Co2Cu2Al3 in Cm, monoclinic / r²SCAN / cell length a: 9.099 Å / unit-cell edge length b: 3.056 Å / length of lattice vector c: 6.326 Å
In2GaP2As in Cm, monoclinic, Pb-for-In substitution (Pb_In) (next to 1 As and 3 P), 1 in 12 / r²SCAN / cell length a: 13.72 Å / unit-cell edge length b: 4.111 Å / length of lattice vector c: 5.867 Å / average nearest-neighbor distance at the 4-coordinate dopant site: 2.722 Å / relative change in volume per atom: 1.382 %